Relaxed structures from a DFT study of the reaction MoH2Cp2* → MoH2(cyclo[CCHCHCHCH])(Cp)* + H* on Si-terminated tetragonal MoSi2(112) precovered with 7.3 H per nm²

They can include metastable forms and reference structures, such as a clean host or a free molecule. Learned potentials proposed many of the starting structures, and made any amorphous part.

A slab (H12Mo32Si80), relaxed in rev-vdW-DF2 with the first 64 atoms held:
124
Lattice="12.8556 0 0 -0.0108 12.8556 0 0 0 27.5" pbc="T T F"
Si 0.033 0.033 6
Si 6.461 0.033 6
Si 3.244 3.247 6
Si 9.672 3.247 6
Si 0.028 6.461 6
Si 6.456 6.461 6
Si 3.239 9.675 6
Si 9.667 9.675 6
Si 4.03 0.817 6.673
Si 10.458 0.817 6.673
Si 0.814 4.031 6.673
Si 7.242 4.031 6.673
Si 4.025 7.245 6.673
Si 10.453 7.245 6.673
Si 0.808 10.459 6.673
Si 7.236 10.459 6.673
Mo 1.63 1.631 7.321
Mo 8.058 1.631 7.321
Mo 4.841 4.845 7.321
Mo 11.269 4.845 7.321
Mo 1.624 8.059 7.321
Mo 8.052 8.059 7.321
Mo 4.836 11.273 7.321
Mo 11.263 11.273 7.321
Si 5.657 2.445 7.968
Si 12.085 2.445 7.968
Si 2.44 5.659 7.968
Si 8.868 5.659 7.968
Si 5.652 8.873 7.968
Si 12.079 8.873 7.968
Si 2.435 12.087 7.968
Si 8.863 12.087 7.968
Si 0.015 0.015 8.641
Si 6.443 0.015 8.641
Si 3.226 3.229 8.641
Si 9.654 3.229 8.641
Si 0.01 6.443 8.641
Si 6.438 6.443 8.641
Si 3.221 9.657 8.641
Si 9.649 9.657 8.641
Mo 4.042 0.829 9.289
Mo 10.47 0.829 9.289
Mo 0.826 4.043 9.289
Mo 7.253 4.043 9.289
Mo 4.037 7.257 9.289
Mo 10.465 7.257 9.289
Mo 0.82 10.471 9.289
Mo 7.248 10.471 9.289
Si 1.642 1.643 9.937
Si 8.069 1.643 9.937
Si 4.853 4.857 9.937
Si 11.281 4.857 9.937
Si 1.636 8.071 9.937
Si 8.064 8.071 9.937
Si 4.847 11.285 9.937
Si 11.275 11.285 9.937
Si 5.639 2.427 10.609
Si 12.066 2.427 10.609
Si 2.422 5.641 10.609
Si 8.85 5.641 10.609
Si 5.633 8.855 10.609
Si 12.061 8.855 10.609
Si 2.417 12.069 10.609
Si 8.845 12.069 10.609
Mo 0.026 0.012 11.273
Mo 6.451 0.022 11.277
Mo 3.246 3.222 11.252
Mo 9.652 3.237 11.273
Mo 6.456 6.432 11.265
Mo 0.002 6.459 11.261
Mo 3.211 9.667 11.27
Mo 9.664 9.664 11.275
Si 0.808 4.025 11.848
Si 4.026 0.818 11.883
Si 10.455 0.813 11.876
Si 7.232 4.035 11.882
Si 4.02 7.227 11.863
Si 10.446 7.246 11.881
Si 0.807 10.457 11.879
Si 7.232 10.455 11.877
Si 1.651 1.619 12.741
Si 8.064 1.616 12.745
Si 11.27 4.835 12.73
Si 1.64 8.042 12.75
Si 8.047 8.048 12.744
Si 4.842 11.243 12.733
Si 4.848 4.845 12.781
Si 11.274 11.26 12.75
Mo 5.621 8.831 13.122
Mo 5.628 2.412 13.199
Mo 12.054 2.417 13.156
Mo 2.404 5.614 13.15
Mo 8.831 5.631 13.207
Mo 12.048 8.842 13.208
Mo 2.403 12.046 13.21
Mo 8.831 12.052 13.219
Si 0.054 0.001 13.848
Si 3.28 3.191 13.842
Si 0.059 6.415 13.839
Si 9.683 9.626 13.849
Si 6.476 12.825 13.849
Si 9.704 3.188 13.854
Si 6.47 6.451 13.854
Si 3.296 9.613 13.86
Si 0.917 3.819 14.311
Si 4.204 0.549 14.497
Si 10.612 0.576 14.503
Si 7.402 3.774 14.49
Si 10.611 6.987 14.493
Si 4.118 7.056 14.467
Si 0.964 10.213 14.489
Si 7.367 10.15 14.486
H 5.987 2.596 14.909
H 9.16 5.865 14.917
H 12.367 9.068 14.919
H 9.184 12.25 14.93
H 2.736 12.296 14.917
H 4.215 0.718 15.988
H 10.644 0.718 15.999
H 7.417 3.919 15.985
H 4.09 7.097 15.975
H 10.655 7.117 15.988
H 7.372 10.24 15.992
H 0.99 10.342 15.984
